First-principles data

According to PBEsol, Pd10Au2SeS [I4/mmm] (+1% uniaxial strain along [001]) has a volume of 15.5 Å³ per atom.
At the PBEsol level, monoclinic InHgCuTe₃ [Cm, #8] shows a bulk modulus of 47 GPa.
According to PET-OMat-S (machine-learned potential), rhombohedral GaB₄P₅ [R3m, #160] (remark: without LO-TO splitting) has a highest zone-center phonon frequency of 780 cm⁻¹.
At the N12 level, tetragonal ordered HgS₀.₂₅Se₀.₂₅Te₀.₅ [I4̄, #82] (biaxial ε∥ = +1.6%, (100) plane) shows an energy relative to the unstrained cell of 1.807 meV/atom and a mean in-plane stress, positive in tension of 0.604 GPa.
According to HSE06, hexagonal SnCuSc₃Se₇ [P6₃, #173] has a theoretical smallest direct gap of 1.718 eV.
According to PET-OMat-S (machine-learned potential), trigonal Hg₂Zn₄S₅Se [P3m1, #156] has an elastic constant C44 of 18.26 GPa, a Poisson's ratio (Hill average) of 0.330, a longitudinal speed of sound in a polycrystal of 4.019 km/s, a transverse speed of sound in a polycrystal of 2.027 km/s and an elastic Debye temperature of 238.4 K.
At the SCAN level, rhombohedral Fe₂AsCl [R3m, #160] shows a net magnetic moment of 1.23 μB per atom.
According to HSEsol, hexagonal SnInTi₄C₂ [P6̄m2, #187] has a bulk modulus of 157 GPa.
At the r²SCAN level, rhombohedral ZnFr₄P₂ [R3̄m, #166] shows a hole mass (harmonic mean over directions) of 1.052 m_e, a shear modulus (Hill average) of 6.32 GPa, a Young's modulus (Hill average) of 16.50 GPa, an elastic constant C11 of 23.75 GPa and an elastic constant C12 of 10.96 GPa.
According to GAM, rhombohedral NiFe₃Si₄ [R3, #146] has a theoretical band gap of 0.00 eV.
According to HSE06, trigonal GeSc₄Se₇ [P3̄m1, #164] has a theoretical band gap of 1.63 eV.
At the r²SCAN level, HfMn2Ni9 [P4/mmm] shows a density of states within about 0.4 eV of the Fermi level of 0.591 states/eV per atom, a spin polarisation near the Fermi level of -25.81 % and a largest spin moment on one atom of 3.706 μB.